Computed values

* strontium calcium cadmium arsenide (SrCaCd4As4) in #12: DFT (r2SCAN) electron band mass 0.07 m_0
* barium aluminum tantalum oxide (Ba2AlTaO6) in #123, ε_biax = +1% in the (100) plane: vdW-DF-C09 electron band mass 0.40 m_0
* mercury zinc sulfide (HgZnS2) in #8, uniaxial strain ε = +3% along [010]: DFT-LDA electron band mass 0.08 m_0
* Cd4Si3GeN8 in #1, same cell size and shape as Zn4Si3GeN8: DFT (r2SCAN) electron band mass 0.35 m_0
* SnPbSeTe in Pmn21, at 3 GPa: DFT (PBE) (remark: doubtful: the gap is so narrow that the bands may be inverted) electron band mass 0.17 m_0
* ZnCdSi2O6 in #8, ε_biax = -1.5% in the (010) plane: PBE+D3 electron band mass 0.32 m_0
* Sc2Se2Te, sheet, -0.75% biaxial strain in its plane: GLLB-SC electron band mass 0.53 m_0
* scandium tantalum oxide (ScTaO4) in #7, 6 GPa: vdW-DF-C09 electron band mass 1.64 m_0
* NaPb2O6I in #225: DFT (r2SCAN) electron band mass 0.77 m_0
* H4AsF in #186: PBE+D4 electron band mass 0.60 m_0
* barium strontium fluoride (BaSr3F8) in #166, ε_biax = +1% in the (0001) plane: DFT (PBEsol) electron band mass 0.50 m_0
* ScSi2NbO8 in #119, ε_biax = +2.4% in the (001) plane: RPBE electron band mass 2.29 m_0
* HfSi5N8 in #6: GLLB-SC electron band mass 0.92 m_0
* Na2SiO3 in #36: WC electron band mass 0.47 m_0
* monoclinic AlNbO4, uniaxial strain ε = -0.5% along [001]: DFT (PBE) electron band mass 1.28 m_0
* SiGe5N8 in #6, ε_biax = +3% in the (001) plane: DFT (PBE) electron band mass 0.24 m_0
* NaGaTe2 in I-42d, on the lattice of AgGaTe2: PBEsol+D3 electron band mass 0.24 m_0
* Ta3VN4O4 in #8, same cell size and shape as Ta3NbN4O4: rSCAN (remark: doubtful) electron band mass 2.15 m_0
* Ca4SnPbO8 in P2/m: DFT (r2SCAN) electron band mass 0.45 m_0
* defect chalcopyrite CdAl2S4 in #82, +2.4% biaxial strain in (110), no Poisson relaxation: DFT (PBEsol) electron band mass 0.25 m_0
* lanthanum yttrium oxide (LaYO3) in #164, ε_biax = +1.5% in the (0001) plane: DFT (PBEsol) electron band mass 1.03 m_0
* WMoS2Se2 in #8, uniaxial strain ε = +3.6% along [001]: PBE+D3(BJ) (remark: doubtful) electron band mass 0.71 m_0
* rutile GeO2, 8 GPa: PBE+D3(BJ) electron band mass 0.24 m_0
* SnSiO4 in F-43m: mBJ electron band mass 0.56 m_0